When the gas-phase dissociative ionization e⁻ + BCl(NEt2) → BCl⁺ + NEt2 + 2 e⁻ is calculated with B2GP-PLYP-D3(BJ)//ωB97X-D3(BJ) (remark: not checked against measurements), the thermochemical threshold at 0 K is 13.50 eV.